1. Co5Cu7 in Cmmm: SevenNet-l3i5 (machine-learned potential) cell volume per atom 11.5 Å³/atom
2. Ba₂Ca₂SbBiSe in I4mm, No. 107: HSE06 formation energy per atom -1.41 eV atom⁻¹
3. HfPt2Al in Fm-3m: HSE12s average DOS within approximately ±0.2 eV of the Fermi level 0.425 states/eV per atom, mean magnitude of the group velocity on the Fermi surface 7.692 10⁵ m/s
4. RhCo in Pm3̄m, No. 221: PBEsol average DOS within approximately ±0.2 eV of the Fermi level 1.617 states/eV per atom, mean magnitude of the group velocity on the Fermi surface 2.879 10⁵ m/s, spin polarisation in the vicinity of the Fermi level -56.94 %, largest atomic spin magnetic moment 2.027 μ_B, ΔE (vs. C2/m phase) 137.2 meV/atom